First-principles data

Formula	Symmetry	Case	Theory	Formation energy E_f of the most favorable swap defect between two different elements [eV]
monoclinic Ag1 Nb3 O8	P2_1/c	-	r2SCAN meta-GGA	1.69
MgCdSe2	P-4m2	-	HSE06 hybrid DFT	0.00
tetragonal As1 Mn1 Na1	P4/nmm	-	r2SCAN meta-GGA	2.31
orthorhombic Ga1 Sc2 Te1	Cmcm	-	r2SCAN meta-GGA	1.26
orthorhombic Er1 Ge1 Ni1	Pnma	-	r2SCAN meta-GGA	1.81
tetragonal In1 Ni4	I4/m	-	r2SCAN meta-GGA	0.55
tetragonal Cu1 La1 Pd1 Si2	I-4m2	-	r2SCAN meta-GGA	-0.05
BaCaHg2	Fm-3m	elements: metals	r2SCAN meta-GGA	-0.10
hexagonal La1 N2 Nb1	P6_3/mmc	elements: metals	r2SCAN meta-GGA	3.80
rhombohedral Cd1 In4 Sb4 Se1	R3m	-	r²SCAN+rVV10	0.38
Al4As3N	P-43m	-	r2SCAN meta-GGA	3.95
InGeSe3	P-31m	-	r²SCAN+rVV10	1.88